Computed values

We ran r²SCAN+rVV10 on a free-standing HfO2 slab (parent phase: monoclinic P21/c, orientation: (-111), cation layers: 6) (bare, doped with 2 N for O and 1 O vacancy per 44 Å² cell, dopants in the outermost cation layer) (remark: not checked against measurements) and found that its energy of solution of nitrogen from NH3, releasing H2O is 2.813 eV per N and its doping-induced shift of the dopant-side vacuum level relative to the far-side vacuum level is -0.38 eV.
When a freestanding (100)-oriented ZrO2 thin film 6 cation layers thick, cut from the ferroelectric orthorhombic Pca2_1 phase (polar axis c, 1×2 cell, bare, doped with 2 N for O and 1 O vacancy per 51 Å² cell, dopants in the middle layers) is calculated with PBEsol on r²SCAN+rVV10 geometries (remark: not checked against measurements; the doped film is only metastable), the energy of solution of nitrogen from NH3, releasing H2O is 2.904 eV per N and the absolute value of the change in the vacuum potential jump on dopant incorporation is 0.13 eV.
When a free-standing Hf0.5Zr0.5O2 slab (parent phase: monoclinic P21/c, orientation: (-111), cation layers: 6) (Hf and Zr in alternate planes, bare, doped with 2 N for O and 1 O vacancy per 44 Å² cell, dopants in the outermost cation layer) is calculated with LDA on r²SCAN+rVV10 geometries (remark: not checked against measurements), the energy of solution of nitrogen from NH3, releasing H2O is 2.691 eV per N and the doping-induced shift of the dopant-side vacuum level relative to the far-side vacuum level is -0.84 eV.